First-principles data

| crystal | case | method | remark | lowest removal energy found among the sites, with any ligands supplied by the surface [eV] |
|---|---|---|---|---|
| Cl-substituted H/4H-SiC(000-1) (one H atop each outermost C, 12.2 H per nm² replaced) | removal of one surface atom as SiCl4(g), 0.98 nm² cell | HSE06//r2SCAN+rVV10 | not checked against measurements; a rebuilt layer, which a real surface needn't reach; an upper bound; on the hexagonally stacked one of this polytype's two terraces | 5.08 |
| initially adsorbate-free Si(111)-(2×2) with adatoms and rest atoms, bearing 3.9 adsorbed HCl per nm² | removal of one surface atom as SiCl4(g), 1.53 nm² cell | r2SCAN+rVV10 | not checked against measurements; a rebuilt layer, which a real surface needn't reach; an upper bound | 6.71 |